DFT results

formula & space group & functional & remark & result \\
\hline
InGa3Bi & C2/m & r2SCAN & - & elastic constant (C11) 40.6 GPa; elastic constant (C12) 40.0 GPa; elastic constant (C13) 22.9 GPa; elastic constant (C22) 51.3 GPa; elastic constant (C23) 32.7 GPa; elastic constant (C33) 60.7 GPa \\
ZrRh2Cu & P4/mmm & r2SCAN & - & plasma frequency 4.35 eV; rms Fermi velocity 3.90 ×10⁵ m/s; resistivity times mean free path 11.6 ×10⁻¹⁶ Ω m²; lowest plasma frequency 3.75 eV; highest plasma frequency 4.61 eV; resistivity times mean free path along best axis 9.93 ×10⁻¹⁶ Ω m² \\
ZnVO3 & P-1 & r2SCAN+U shifted to the HSE06 gap & - & refractive index at long wavelengths 1.94; electronic permittivity 3.76; refractive index at 589 nm 1.99; birefringence at long wavelengths 0.203; birefringence at 589 nm 0.225; Abbe number 21 \\
Ti2Nb2Rh & I4/mmm & r2SCAN & - & width of hyperbolic range 0.00 eV; mean interband ε2 from 800 to 2500 nm 63 \\
K3VO3Se & P21/m & r2SCAN & - & electron density of states mass 9.2 m_e; effective density of conduction states at 300 K 7e+20 per cm³; distance to the next conduction band 0.00 eV; hole mass 11 m_e; hole density of states mass 12 m_e; effective density of valence states at 300 K 1e+21 per cm³ \\
Sc3Mg2Al & P-3m1 & r2SCAN & - & states at the Fermi level per eV per atom of its element (Sc 3d) 1.35; states at the Fermi level per eV per atom of its element (Al 3p) 0.24 \\
La4Pd12Au & Im-3m & r2SCAN & - & unscreened plasma energy of free electrons 3.55 eV; lowest plasmon 9.73 eV; sunlight absorbed by an opaque piece 51 %; daylight through a 10 nm film 22 %; mean interband ε2 from 800 to 2500 nm 17 \\
CaYPd6 & P4/mmm & r2SCAN & metallic, and in good metals electrons carry most of the heat & bulk over shear modulus 3.06; longitudinal sound speed 4.30 km/s; transverse sound speed 2.05 km/s; mean sound speed 2.31 km/s; Debye temperature 267 K; minimum lattice thermal conductivity 0.70 W/(m K) \\